Simulation summary

* an O vacancy near the interface of amorphous Al2O3 on β-Ga2O3(-201), 3.7 Å into the amorphous Al2O3 from interface 1, at a site bonded to 3 Al: HSE06 hybrid DFT (remark: one site in one model) net spin polarization N↑ − N↓ in charge state 0 0.00 μ_B, shortest Al–Al internuclear distance across the vacancy with defect charge q = 0 3.02 angstrom
* one H atom on free-standing graphene with a 55-77 Stone-Wales defect, TS geometry for crossing the membrane: RPBE-D3(0) on r2SCAN+rVV10 geometries (remark: bonds of the sheet break open) net spin magnetisation 1 μ_B
* In dangling bond with two As and one O back bonds near the interface between HfO2 and In-terminated InAs(001), 0.2 Å inside InAs from interface 1, the cation-terminated top InAs (001) surface capped by HfO2: HSE06 hybrid DFT (remark: one site in one model) net spin polarization N↑ − N↓ in charge state +1 0.00 μ_B, shortest interatomic distance from the In atom to a bonded neighbour, O, charge state +1 2.113 angstrom, Q(In) from IAO analysis, charge state +1 0.76 e
* interstitial H near the interface of Al2O3 on cation-terminated In0.5Ga0.5As(001), 7.3 Å into the In0.5Ga0.5As from interface 1, the upper cation-terminated (001) face of In0.5Ga0.5As against Al2O3, bonded to 1 As at charge +1, bonded to 1 Ga at charge -1: HSE06 hybrid DFT (remark: one site in one model) net spin polarization N↑ − N↓ in charge state 0 1 μ_B, shortest interatomic distance from the H atom to a bonded neighbour, As, charge state 0 1.703 angstrom, Q(H) from IAO analysis, charge state 0 -0.06 e, largest Hirshfeld atomic magnetic moment, on As, in charge state 0 0.31 μ_B
* interstitial O near the Al2O3/GaN(0001) interface, 3.2 Å into the GaN from interface 1, the Ga face, (0001), of GaN against Al2O3, bonded to 4 Ga at charge +2, bonded to 2 Ga + 1 N at charge 0: HSE06 hybrid DFT (remark: one site in one model) net spin polarization N↑ − N↓ in charge state 0 0.00 μ_B, shortest interatomic distance from the O atom to a bonded neighbour, N, charge state 0 1.431 angstrom, Q(O) from IAO analysis, charge state 0 -0.50 e
* nitrogen vacancy near the Si3N4/GaN(1-100) interface, interface 2, 4.4 Å into GaN, 4×Ga coordination: HSE06 hybrid DFT (remark: one site in one model) net spin polarization N↑ − N↓ in charge state -1 0.00 μ_B, shortest Ga–Ga internuclear distance across the vacancy with defect charge q = -1 2.70 angstrom
* V_O + 2 F near the a-La2O3/a-SiO2 interface, in the amorphous La2O3, 1.8 Å away from interface 1: HSE06 hybrid DFT (remark: one site in one model) net spin polarization N↑ − N↓ in charge state +1 1 μ_B, largest Hirshfeld atomic magnetic moment, on O, in charge state +1 0.83 μ_B
* Se on S's site beside a vacancy of S across the layer in free-standing monolayer 2H-WS2: HSE06 hybrid DFT (remark: such sites, shapes and spins missed their lab check) overall spin moment when the charge is 0 0.0 μ_B, distance from Se to the nearest W atom, charge state q = 0 2.50 angstrom, Bader net charge on selenium in charge state 0 -0.52 e, overall spin moment when the charge is -1 1 μ_B, distance from Se to the nearest W atom, charge state q = -1 2.50 angstrom, Bader net charge on selenium in charge state -1 -0.58 e
* an adatom of As on free-standing monolayer 2H-WSe2: HSE06 hybrid DFT (remark: the same atoms are lower as another defect; such sites, shapes and spins missed their lab check) overall spin moment when the charge is +1 2 μ_B, distance from As to the nearest Se atom, charge state q = +1 2.38 angstrom, Δz of As above the outermost atomic plane (q = +1) 2.29 angstrom, Bader net charge on arsenic in charge state +1 0.39 e, overall spin moment when the charge is 0 3 μ_B, distance from As to the nearest Se atom, charge state q = 0 3.95 angstrom
* N replacing O, plus added H, near the interface of an amorphous Al2O3 layer on amorphous InGa3Zn2O8, in the amorphous InGa3Zn2O8, 0.2 Å away from interface 1: HSE06 hybrid DFT (remark: one site in one model; the passivant doesn't stay bonded at the defect) net spin polarization N↑ − N↓ in charge state +2 0.00 μ_B
* C on O's site with added H near the interface of amorphous SiO2 on amorphous InGaZnO4 (model 2), in the amorphous InGaZnO4, 3.7 Å away from interface 1: HSE06 hybrid DFT (remark: one site in one model; the passivant doesn't stay bonded at the defect; its depth differs with its charge) net spin polarization N↑ − N↓ in charge state +7 0.00 μ_B
* Si dangling bond (backed by one Ge, one O and one Si) with Sb in place of the Si near the interface of HfO2/SiO2 on Si0.5Ge0.5(001) strained to Si, 0.6 Å inside Si0.5Ge0.5 from interface 1, the top Si0.5Ge0.5 (001) surface capped by SiO2: HSE06 hybrid DFT (remark: one site in one model) net spin polarization N↑ − N↓ in charge state -2 0.00 μ_B, shortest interatomic distance from the Sb atom to a bonded neighbour, Si, charge state -2 2.516 angstrom, Q(Sb) from IAO analysis, charge state -2 -0.17 e
* Ga_Sn–V_S complex in free-standing monolayer 1T-SnS2: HSE06 hybrid DFT (remark: such sites, shapes and spins missed their lab check) overall spin moment when the charge is 0 1 μ_B, distance from Ga to the nearest S atom, charge state q = 0 2.31 angstrom, Bader net charge on gallium in charge state 0 1.37 e, overall spin moment when the charge is -1 0.0 μ_B, distance from Ga to the nearest S atom, charge state q = -1 2.30 angstrom, Bader net charge on gallium in charge state -1 1.37 e
* interstitially incorporated C close to where the Al2O3 film meets the 4H-SiC(0001) substrate, d = 4.0 Å into a-Al2O3, interface 2 (4H-SiC C face, (000-1)), 1Al+2O bonded at charge +2, 5Al bonded at charge -4: HSE06 hybrid DFT (remark: one site in one model; its depth differs with its charge) net spin polarization N↑ − N↓ in charge state -3 1 μ_B, shortest interatomic distance from the C atom to a bonded neighbour, Al, charge state -3 1.913 angstrom, Q(C) from IAO analysis, charge state -3 -0.94 e, largest Hirshfeld atomic magnetic moment, on C, in charge state -3 0.61 μ_B
* O on C's site with added H near the interface of nitrided SiO2 on the polar faces of 4H-SiC, Si-face 4H-SiC(0001)/nitrided SiO2 interface 1, 3.3 Å on the 4H-SiC side: HSE06 hybrid DFT (remark: one site in one model) net spin polarization N↑ − N↓ in charge state 0 1 μ_B, largest Hirshfeld atomic magnetic moment, on Si, in charge state 0 0.27 μ_B
* single F atom adsorbed on free-standing puckered GeSe monolayer: HSE06 hybrid DFT (remark: such sites, shapes and spins missed their lab check) overall spin moment when the charge is +1 0.0 μ_B, distance from F to the nearest Ge atom, charge state q = +1 1.73 angstrom, Δz of F above the outermost atomic plane (q = +1) 1.07 angstrom, Bader net charge on fluorine in charge state +1 -0.73 e, overall spin moment when the charge is 0 1 μ_B, distance from F to the nearest Ge atom, charge state q = 0 1.78 angstrom